1. trigonal SrBa2Si6N2O12 (space group P3, no. 143), at a pressure of 12 GPa: PBE hole effective mass (harmonic mean over directions) 1.963 m_e
2. monoclinic Sc2YN3 (space group C2/m, no. 12): r2SCAN hole effective mass (harmonic mean over directions) 0.365 m_e
3. CuTaS3 (space group Pnma), +1% biaxial strain in the (001) plane: PBEsol hole effective mass (harmonic mean over directions) 1.001 m_e, ΔE vs. the undeformed cell 1.308 meV/atom, mean biaxial stress (tension positive) 1.181 GPa
4. monoclinic ZnBaOSe (space group Pm, no. 6), +3% (001) biaxial strain, out-of-plane dimension fixed: PBE hole effective mass (harmonic mean over directions) 0.729 m_e, mean biaxial stress (tension positive) 2.354 GPa
5. rhombohedral WHfLi2O6 (space group R3, no. 146), +2.4% uniaxial deformation along [0001]: PBE hole effective mass (harmonic mean over directions) 2.012 m_e, ΔE vs. the undeformed cell 3.769 meV/atom, uniaxial stress σ (positive in tension) 4.859 GPa
6. GeSe, ultrathin sheet, uniaxial Δa/a0 = +3% at fixed transverse dimensions, with a the shortest lattice vector: revTPSS (remark: doubtful) hole effective mass (harmonic mean over directions) 0.153 m_e
7. monoclinic VTaSe5 (space group Pm, no. 6): PBE (remark: doubtful) hole effective mass (harmonic mean over directions) 2.346 m_e
8. monoclinic Au7InO4 (space group C2/m, no. 12): PBE (remark: doubtful) hole effective mass (harmonic mean over directions) 1.028 m_e
9. cubic SrTiO3 (space group Pm-3m), -4.5% biaxial strain in the (111) plane: PBEsol hole effective mass (harmonic mean over directions) 1.092 m_e, ΔE vs. the undeformed cell 61.91 meV/atom, mean biaxial stress (tension positive) -19.41 GPa
10. tetragonal NbLaO4, +2% (001) biaxial strain, out-of-plane dimension fixed: PBEsol (remark: doubtful) hole effective mass (harmonic mean over directions) 2.376 m_e
11. hexagonal Ca2GeO4 (space group P63mc, no. 186): PBEsol (remark: doubtful) hole effective mass (harmonic mean over directions) 1.869 m_e
12. tetragonal Ti3ZrO8 (space group P-4m2, no. 115), biaxially strained by -2.4% in the (110) plane: rev-vdW-DF2 (remark: doubtful) hole effective mass (harmonic mean over directions) 1.842 m_e
13. orthorhombic AgKH2O2 (space group Pma2, no. 28): LAK hole effective mass (harmonic mean over directions) 1.552 m_e
14. ScBiAl2O6 (space group R32): PW91 hole effective mass (harmonic mean over directions) 1.224 m_e
15. InAl3O6 (space group Cm), -0.5% biaxial strain in the (001) plane: PBE (remark: doubtful) hole effective mass (harmonic mean over directions) 2.809 m_e
16. MgCu2SiSe4 (space group Pmn21): revTPSS hole effective mass (harmonic mean over directions) 0.464 m_e
17. monoclinic Bi3Se4Br (space group C2/m, no. 12): PBE hole effective mass (harmonic mean over directions) 0.890 m_e
18. CdZrO3 (space group R3c), +1% biaxial strain in the (10-10) plane: AM05 hole effective mass (harmonic mean over directions) 2.144 m_e, ΔE vs. the undeformed cell 1.971 meV/atom, mean biaxial stress (tension positive) 2.377 GPa
19. rhombohedral NbTaLi2O6 (space group R-3, no. 148), +1.5% uniaxial deformation along [0001]: PBE hole effective mass (harmonic mean over directions) 1.905 m_e, ΔE vs. the undeformed cell 1.567 meV/atom, uniaxial stress σ (positive in tension) 3.271 GPa
20. Ga2Al2BP5 (space group R3m): PBE hole effective mass (harmonic mean over directions) 0.279 m_e
21. β-K2CO3: mBJ (remark: doubtful) hole effective mass (harmonic mean over directions) 7.468 m_e
22. tetragonal Ca2SbF (space group P4/mmm, no. 123): RPBE hole effective mass (harmonic mean over directions) 0.105 m_e, isotropic shear modulus μ (Hill approximation) 30.27 GPa, E_Hill 74.38 GPa, elastic constant C11 83.25 GPa, elastic constant C12 42.35 GPa
23. W3MoS2Se6, ultrathin sheet: r2SCAN+rVV10 hole effective mass (harmonic mean over directions) 0.471 m_e
24. PbMgSeTe (space group R3m): PBEsol hole effective mass (harmonic mean over directions) 0.279 m_e